Computed values

crystal  symmetry  method  magnetic moment [μB/atom]
1T-NbTe2  P-3m1  r2SCAN+rVV10  0.00
OsPdBa2O6  C2/m  r2SCAN  0.00
VFeCsSe3  P21/m  r2SCAN  0.33
K3Ce2HfS6  C2/m  r2SCAN+rVV10  0.00
NiRh2Sb  I4/mmm  r2SCAN  0.00
CeCN2Br  P21/m  r2SCAN  0.00
TcCs6P4  P63mc  r2SCAN+rVV10  0.00
Cr2Mn3Te8  P-3m1  r2SCAN+rVV10  1.32